Computed values

Compound & Symmetry & System & Functional & Computed smallest direct gap [eV] \\
\hline
Hg$_2$ZnSeTe$_2$(100) slab & No. 44 & 4.4 Å film & PBE+D3(BJ) & 1.253 \\